DFT results

[MACE-MPA-0 (machine-learned potential)] MoIr5Si4 (#123) (remark: without LO-TO splitting): highest optical phonon frequency at Γ = 365 cm^-1
[PET-OMat-S (machine-learned potential)] ScIrNiGa (P63mc) (remark: without LO-TO splitting): highest optical phonon frequency at Γ = 232 cm^-1
[PET-OMat-S (machine-learned potential)] NiAuPd3Ag (#187) (remark: without LO-TO splitting): highest optical phonon frequency at Γ = 204 cm^-1
[PET-MAD-S 1.6 (machine-learned potential)] BaIn3 (Pm-3m) (remark: without LO-TO splitting): highest optical phonon frequency at Γ = 117 cm^-1